Formula	Symmetry	Case	Method	Remark	Result
(1 1 0)-oriented Ti2FeIr surface	P4/mmm, No. 123	8.4 Å thin film	PBEsol	-	⟨dNN⟩ 2.489 Å; vertical distance between the film's topmost and bottommost nuclei 6.506 Å; minimum interatomic distance 2.321 Å
(0 0 1)-oriented TaVSi surface	Pnma, No. 62	11.8 Å thin film	r2SCAN	-	⟨dNN⟩ 2.487 Å; vertical distance between the film's topmost and bottommost nuclei 10.21 Å; minimum interatomic distance 2.421 Å
(1 0 0)-oriented Ca3Mg2In2 surface	Immm, No. 71	9.3 Å thin film	r2SCAN	-	⟨dNN⟩ 3.084 Å; vertical distance between the film's topmost and bottommost nuclei 7.708 Å; minimum interatomic distance 2.874 Å
VRu3	-	(111)-oriented slab, thickness of about 9 Å, with substitution of the outermost Ru by Zn	PBEsol	-	⟨dNN⟩ 2.496 Å; thickness t measured between outermost atomic centres 6.664 Å; substituent–host nearest-neighbor distance in the film 2.697 Å
(11-20)-oriented LaRuCo2 surface	R3m, No. 160	8.3 Å thin film	r2SCAN	-	⟨dNN⟩ 2.462 Å; vertical distance between the film's topmost and bottommost nuclei 6.605 Å; minimum interatomic distance 2.364 Å
(1 0 1)-oriented ScV2Ga4 surface	I4/mmm, No. 139	16.0 Å thin film	r2SCAN	-	⟨dNN⟩ 2.573 Å; vertical distance between the film's topmost and bottommost nuclei 14.59 Å; minimum interatomic distance 2.414 Å
(10-10)-oriented CdHgS2 surface	R-3m, No. 166	5.9 Å thin film	r2SCAN	-	⟨dNN⟩ 2.394 Å; vertical distance between the film's topmost and bottommost nuclei 9.448 Å; minimum interatomic distance 2.316 Å
(0 1 0)-oriented FeRhS4 surface	P21/c, No. 14	11.0 Å thin film	PBEsol	-	⟨dNN⟩ 2.195 Å; vertical distance between the film's topmost and bottommost nuclei 9.501 Å; minimum interatomic distance 2.103 Å
(1 0 1)-oriented Zr2Nb2Pd surface	I4/mmm, No. 139	9.8 Å thin film	r2SCAN	-	⟨dNN⟩ 2.788 Å; vertical distance between the film's topmost and bottommost nuclei 8.801 Å; minimum interatomic distance 2.721 Å
(11-20)-oriented Au3Ag3In2 surface	P3m1, No. 156	7.4 Å thin film	PBEsol	-	⟨dNN⟩ 2.784 Å; vertical distance between the film's topmost and bottommost nuclei 8.007 Å; minimum interatomic distance 2.697 Å
RuNi4Al5	P4/mmm	(110) surface, 6.2 Å film	r2SCAN	-	⟨dNN⟩ 2.452 Å; vertical distance between the film's topmost and bottommost nuclei 4.234 Å; minimum interatomic distance 2.358 Å
(11-20)-oriented CaPuO4 surface	R-3m, No. 166	3.8 Å thin film	PBEsol	-	⟨dNN⟩ 2.038 Å; vertical distance between the film's topmost and bottommost nuclei 2.382 Å; minimum interatomic distance 1.909 Å
WV3Se8	Cm	sheet, 2 layers	r²SCAN+D3(BJ)	-	⟨dNN⟩ 2.489 Å; thickness t measured between outermost atomic centres 9.593 Å; avg. interlayer spacing 6.335 Å
(0 1 0)-oriented BeZnTe2 surface	Cm, No. 8	4.1 Å thin film	HSE06	-	⟨dNN⟩ 2.413 Å; vertical distance between the film's topmost and bottommost nuclei 2.737 Å; minimum interatomic distance 2.344 Å
(1 0 0)-oriented Sr2HgAsSb surface	Cmc21, No. 36	6.9 Å thin film	HSE06	-	⟨dNN⟩ 2.884 Å; vertical distance between the film's topmost and bottommost nuclei 6.378 Å; minimum interatomic distance 2.554 Å
(3 1 1)-oriented L12 trinickel silicide surface	-	5.2 Å thin film	r2SCAN	-	⟨dNN⟩ 2.305 Å; vertical distance between the film's topmost and bottommost nuclei 4.038 Å; minimum interatomic distance 2.270 Å
(1 0 0)-oriented Ca2MgSe3 surface	Immm, No. 71	8.1 Å thin film	HSE06	-	⟨dNN⟩ 2.688 Å; vertical distance between the film's topmost and bottommost nuclei 6.364 Å; minimum interatomic distance 2.520 Å
(0 1 0)-oriented LaPtAuAl5 surface	Imm2, No. 44	10.9 Å thin film	r2SCAN	-	⟨dNN⟩ 2.604 Å; vertical distance between the film's topmost and bottommost nuclei 9.904 Å; minimum interatomic distance 2.389 Å
(1 0 0)-oriented MgMnBi2S4Br2 surface	C2/m, No. 12	12.5 Å thin film	HSE06	not the ground state	⟨dNN⟩ 2.548 Å; vertical distance between the film's topmost and bottommost nuclei 11.10 Å; minimum interatomic distance 2.460 Å
(0 0 1)-oriented TaNb2 surface	I4/mmm, No. 139	9.8 Å thin film	r2SCAN	-	⟨dNN⟩ 2.795 Å; vertical distance between the film's topmost and bottommost nuclei 7.967 Å; minimum interatomic distance 2.767 Å
(0 0 1)-oriented Gd2S3-type yttrium oxide surface	Pnma, No. 62	19.2 Å thin film	HSE06	-	⟨dNN⟩ 2.212 Å; vertical distance between the film's topmost and bottommost nuclei 18.03 Å; minimum interatomic distance 2.070 Å
uranium nitride chloride (UNCl)	P4/nmm, No. 129	(1 0 0) face, 11.4 Å thin film	PBEsol	-	⟨dNN⟩ 2.418 Å; vertical distance between the film's topmost and bottommost nuclei 9.587 Å; minimum interatomic distance 2.115 Å
Ni4CuAl3	P4/mmm	(110) surface, 4.1 Å film	r2SCAN	-	⟨dNN⟩ 2.407 Å; vertical distance between the film's topmost and bottommost nuclei 2.335 Å; minimum interatomic distance 2.374 Å
(0 1 0)-oriented TiW2NbO8 surface	Imm2, No. 44	10.3 Å thin film	r2SCAN	-	⟨dNN⟩ 1.932 Å; vertical distance between the film's topmost and bottommost nuclei 9.613 Å; minimum interatomic distance 1.844 Å
(1 1 0)-oriented Cs2TaF2Br4 surface	C2/m, No. 12	18.3 Å thin film	r2SCAN	-	⟨dNN⟩ 2.521 Å; vertical distance between the film's topmost and bottommost nuclei 15.88 Å; minimum interatomic distance 1.911 Å
(10-10)-oriented RbK2I3 surface	P-3m1, No. 164	13.1 Å thin film	HSE06	-	⟨dNN⟩ 3.425 Å; vertical distance between the film's topmost and bottommost nuclei 11.73 Å; minimum interatomic distance 3.290 Å
(10-10)-oriented Pd5Sn surface	R32, No. 155	8.3 Å thin film	r2SCAN	-	⟨dNN⟩ 2.703 Å; vertical distance between the film's topmost and bottommost nuclei 6.872 Å; minimum interatomic distance 2.637 Å
(0 1 0)-oriented Pb4SnS3Se2 surface	Imm2, No. 44	11.9 Å thin film	HSE06	-	⟨dNN⟩ 2.724 Å; vertical distance between the film's topmost and bottommost nuclei 9.793 Å; minimum interatomic distance 2.538 Å
bismuth trifluoride (BiF3)	Cmcm, No. 63	(1 0 0) face, 9.5 Å thin film	r2SCAN	-	⟨dNN⟩ 2.233 Å; vertical distance between the film's topmost and bottommost nuclei 7.559 Å; minimum interatomic distance 2.160 Å
(0 1 0)-oriented GeSi3C3Sn surface	Amm2, No. 38	17.2 Å thin film	r2SCAN	-	⟨dNN⟩ 1.973 Å; vertical distance between the film's topmost and bottommost nuclei 16.68 Å; minimum interatomic distance 1.833 Å
BaSrCuGe	-	(11-20)-oriented slab, approximately 9 Å thick, indexed in the ordered unit cell, with Li on the outermost Ba sites	PBEsol	-	⟨dNN⟩ 2.655 Å; thickness t measured between outermost atomic centres 6.530 Å; substituent–host nearest-neighbor distance in the film 2.613 Å
(1 0 0)-oriented InGa3AlP5 surface	Imm2, No. 44	3.9 Å thin film	PBEsol	-	⟨dNN⟩ 2.309 Å; vertical distance between the film's topmost and bottommost nuclei 3.716 Å; minimum interatomic distance 2.281 Å